Computed values

## MgV$_{2}$Ru$_{3}$ in P-3m1, (10-12)-oriented surface
r2SCAN results
surface energy: 2.57 J/m²

## LaAsP$_{4}$ in P2$_{1}$/m, (10-1)-oriented surface
r²SCAN+rVV10 results
surface energy: 0.88 J/m²

## CrGe2 in P6222, (0001) surface, no spin
PBEsol results
surface energy: 1.43 J/m²

## Pd$_{7}$Au$_{4}$Cd in P-1, (001)-oriented surface
RPBE results
surface energy: 0.78 J/m²

## (101) NdCo9Si4 surface in I4/mcm, tetragonal
r2SCAN results
surface energy: 2.25 J/m²

## Mn2Pd3Sn in C2/m, (001) surface
r2SCAN results
surface energy: 1.27 J/m²

## ZnGaPbBi$_{3}$ in Imm2, (013)-oriented surface
r²SCAN+rVV10 results
surface energy: 0.46 J/m²

## Sc4Te4Se in C2/m, (001) surface
r2SCAN results
surface energy: 0.29 J/m²

## NiSO4 in Cmcm, (112) surface
r²SCAN+U+rVV10 results
surface energy: 0.83 J/m²

## Ir$_{3}$Zn in P6$_{3}$/mmc, (10-10)-oriented surface
r2SCAN results
surface energy: 1.87 J/m²

## Gd$_{3}$Pd$_{2}$In$_{3}$ in P-62m, (11-21)-oriented surface
r2SCAN results
surface energy: 1.03 J/m²

## ZrZn$_{3}$ in Pm-3m, (221)-oriented surface
r2SCAN results
surface energy: 1.56 J/m²

## ullmannite-type PdSbTe, (201)-oriented surface
RPBE results
surface energy: 0.40 J/m²

## Mn$_{2}$FeGe in F-43m, (331)-oriented surface
r2SCAN results
surface energy: 1.67 J/m²

## WNi in P21/m, (001) surface, no spin
r2SCAN results
surface energy: 2.82 J/m²

## Ta$_{3}$W in Immm, (010)-oriented surface
r2SCAN results
surface energy: 2.82 J/m²